DFT results

InGa2As3 (C2) by SevenNet-l3i5 (machine-learned potential) => cell volume per atom 25.7 Å³/atom
BiSbSeTe2, Sn_Sb in a sheet, 1/7 substitution by HSE12s (remark: doubtful) => electron affinity (EA) 4.93 eV
cubic Hg3Se2Cl2 (I2_13, cubic), Bi_Se, 1/8 substitution by PBEsol+D3(BJ) => net spin magnetisation per cell 1 Bohr magnetons, maximum atom-resolved spin moment 0.294 Bohr magnetons
rhombohedral La2GaTe (R-3m, rhombohedral) by MACE-MPA-0 (machine-learned potential) => enthalpy of formation -1.04 eV/atom